When Si: silicon with 1 Au, 2 C and 2 H added, and 2 Si removed, structure fce483 is calculated with PBEsol, the ΔE vs. initial structure is -3.53 eV.